Calculated properties

Calculations on a Si atom (bonded to 3 O at 1.61 to 1.63 Å and 1 Si at 2.32 Å; 0.5 Å into the Si from the interface) in a stack of SiO2 on Si(001) under 1.5% biaxial compression with PBEsol ΔSCF on HSE06 geometries (remark: atoms' shifts narrowly missed their lab check; one small model of the interface; the frozen core made Si's shifts 12% too large in test molecules) yield a Si 2p chemical shift from the average binding energy in the bulk-like region of the elemental Si of 2.03 eV, an initial-state Si 2p core-level shift with respect to the average line position in the Si interior of 0.90 eV and a final-state term of ΔEB(Si 2p) relative to the mean line in the Si interior of 1.13 eV.